Compound	Symmetry	Case	Functional	Result
Ti2NbCo6Pt3	Pm	substitutional Fe impurity at the Pt site (next to 8 Co, 2 Nb and 2 Ti), 1 in 6	DFT (r2SCAN)	unit-cell edge length a 5.242 Å; lattice parameter b 3.726 Å; unit cell dimension c 8.284 Å; ⟨d_NN⟩ (dopant site, 12-fold coordination) 2.594 Å; relative variation of the volume per atom 1.094 %
epsilon-Fe3Ge	-	substitutional Pd impurity at the Ge site, 1 in 6	DFT (r2SCAN)	unit-cell edge length a 5.196 Å; unit cell dimension c 4.236 Å; ⟨d_NN⟩ (dopant site, 12-fold coordination) 2.639 Å; relative variation of the volume per atom 1.171 %
Ti5Co4Pd	P4/mmm	substitutional Ru impurity at the Co site (13-fold site), 1 in 16	DFT (PBEsol)	unit-cell edge length a 2.922 Å; unit cell dimension c 15.55 Å; ⟨d_NN⟩ (dopant site, 13-fold coordination) 2.730 Å; relative variation of the volume per atom 0.538 %
hexagonal close-packed Ni	-	substitutional Pt dopant, 1 in 36	DFT (r2SCAN)	unit-cell edge length a 2.455 Å; unit cell dimension c 4.097 Å; ⟨d_NN⟩ (dopant site, 12-fold coordination) 2.520 Å; relative variation of the volume per atom 1.596 %